{"formula": "Cs2YInI6", "sg": "P4/mmm, No. 123", "xc": "r2SCAN meta-GGA", "density of states within about 0.2 eV of the Fermi level [states/eV per atom]": 0.103}
{"formula": "HgTaNi2", "sg": "P4/mmm, No. 123", "xc": "HSE06 hybrid DFT", "volume [Å³ per atom]": 14.9}